When BaS4Sb2 in Cc, no. 9 is calculated with r²SCAN+rVV10, the energy separation between the two highest valence bands is 0.06 eV.

When Mg2Zn7 in R-3m, no. 166 is calculated with r2SCAN, the Zn-3d N(E_F) per eV per Zn atom is 0.006.

When 155Gd Mössbauer spectroscopy of Cl5Gd2I in Pm, no. 6 is calculated with r²SCAN+rVV10, the average isomer shift relative to the SmPd3 source is 0.63 mm/s.

We ran HSE06 on Cl6Cs2RbZr in R-3m, no. 166 and found that its computed E_g^dir is 1.66 eV.

We ran r2SCAN on LaPd2Si2 in P4/nmm, no. 129 and found that its free-carrier plasma energy without interband screening is 4.57 eV, its lowest principal unscreened plasma frequency is 2.97 eV, its energy of the lowest plasmon mode is 15.19 eV, its localized surface plasmon resonance quality factor −ε_1/ε_2 at 633 nm is 0.20, its absorptance averaged over the solar spectrum in the opaque limit is 42 % and its fraction of daylight transmitted by a 10-nm-thick film is 36 %.

We ran r2SCAN on Ga8Mg2Zn in P4/mmm, no. 123 and found that its compression modulus is 60 GPa.

We ran r2SCAN on CaGa6Pt3 in P21/m, no. 11 and found that its EFG V_zz (Ca) is 1.00 ×10²¹ V/m², its EFG asymmetry (Ca) is 0.03, its absolute value of the nuclear quadrupole coupling constant of calcium is 0.983 MHz and its max. NQR freq. (Ca) is 0.211 MHz.

When LaCuP in P-6m2 is calculated with r2SCAN, the EFG V_zz (La) is -1.20 ×10²¹ V/m², the EFG asymmetry (La) is 0.00, the absolute value of the nuclear quadrupole coupling constant of lanthanum is 5.97 MHz, the max. NQR freq. (La) is 1.28 MHz, the EFG V_zz (Cu) is 5.43 ×10²¹ V/m² and the EFG asymmetry (Cu) is 0.00.

We ran r²SCAN+rVV10 on AtO2U in Cmcm, no. 63 and found that its conduction-band effective mass along c is 1.6 mₑ, its electron effective mass along the b axis is 9.8 mₑ and its m_e*[100] is 16 mₑ.

We ran r2SCAN on FNNp in Pmmn, no. 59 and found that its electron effective mass along the b axis is 7.5 mₑ, its m_e*[100] is 21 mₑ and its conduction-band effective mass along c is 25 mₑ.

When Au6InLi in P-6m2, no. 187 is calculated with r2SCAN, the Re(ε) at 633 nm is -17 and the Im(ε) at 633 nm is 8.1.

When Cu2F2O4Sr3 in I4/mmm, no. 139 is calculated with r2SCAN, the B/G ratio is 2.24, the longitudinal sound velocity is 5.61 km s⁻¹, the speed of sound (transverse waves) is 2.97 km s⁻¹, the mean sound speed is 3.32 km s⁻¹, the Debye temperature (Θ_D) is 413 K and the κ_ph,min is 1.1 W/m-K.